Computed values

Calculations on bis(cyclopentadienyl)cobalt adsorbed on OH-terminated amorphous SiO2 (4.1 OH nm⁻²) (1.45 nm² supercell) with transition-state theory on optB88-vdW//r²SCAN+rVV10 (remark: not checked against measurements; one patch of a glass that a learned potential made; the slab has a lower form) yield an Arrhenius E_des for intact molecular desorption at 250 °C of 0.96 eV, a log10 of the molecular desorption rate constant in s⁻¹ at 150 °C of 5.6, a log10 of the molecular desorption rate constant in s⁻¹ at 250 °C of 7.8, a log10 of the molecular desorption rate constant in s⁻¹ at 350 °C of 9.3 and a log10 of the molecular desorption rate constant in s⁻¹ at 450 °C of 10.3.